Computed values

| formula | symmetry | method | energy separation of the spin-split valence bands [meV] | VB spin-splitting coefficient α [eV Å] | spin splitting of the conduction band [meV] | conduction band spin splitting parameter α<sub>c</sub> [eV Å] |
|---|---|---|---|---|---|---|
| NaLiAc<sub>2</sub>Te<sub>4</sub> | P2/m | r2SCAN with spin–orbit coupling | 0.00 | 0.00 | 0.00 | 0.00 |